Simulation summary

r²SCAN+rVV10 gives Ba3InBi3 (P63/m) a volume of 46.7 Å³ per atom.
r²SCAN+rVV10 predicts that monoclinic K2PaS6U2 (C2/m) has a volume of 28.9 Å³ per atom.